Computed values

Task: estimate the HSEsol result for diamond cubic Si.
Answer: calculated minimum direct band gap 3.309 eV
Measurements on it find a smallest direct gap of 3.37 eV (0 K, at Gamma point).

Q: What does r²SCAN give for Pd2Au3Ag (C2/m) (+1% biaxial strain in the (001) plane, other dimensions held)?
A: The average DOS within approximately ±0.2 eV of the Fermi level is 0.320 states/eV per atom and the mean in-plane stress (negative in compression) is 3.073 GPa.

Q: What does LDA give for HfTiSe4 (P2_1/c) (P = 6 GPa)?
A: The average DOS within approximately ±0.4 eV of the Fermi level is 0.254 states/eV per atom.

Task: estimate the LDA result for NaO4I (I4_1/a) (-1.2% uniaxial strain parallel to [110]).
Answer: energy relative to the unstrained structure 0.403 meV/atom and uniaxial tensile stress (negative in compression) -0.766 GPa